Computed values

compound  symmetry  theory  highest zone-centre vibration of the computed cell [cm⁻¹]
Ac₂AsH₂Br  P3̄m1  r2SCAN  974.6
KAgO₂  Cmcm  r2SCAN  594.8
CaZnW₂O₈  I4̄  r2SCAN  914.4
Tl2InH3F6  C2/m  PET-MAD-S 1.6 (machine-learned potential)  1423
TaS (tantalum monosulfide)  P6₃/mmc  PET-OMat-S (machine-learned potential)  390.3
MgCdZnS₃  Cm  PBEsol  349.3
Zr₂Ge  I4/mcm  MACE-MPA-0 (machine-learned potential)  204.0
RbCdF₂Br  P4mm  r²SCAN+D4  422.1